{"compound": "solid Sn(tBu)2(C5H4NSe)2 (C5H4NSe has SMILES [Se-]c1ccccn1)", "system": "molecular crystal, space group C2, 1 formula unit per primitive cell", "method": "rev-vdW-DF2", "mean Sn-Se bond length [Å]": 2.678, "mean Sn-C bond length [Å]": 2.260, "shortest intermolecular Se-H contact [Å]": 2.87, "shortest intermolecular C-H contact [Å]": 2.86, "shortest intermolecular H-H contact [Å]": 2.30}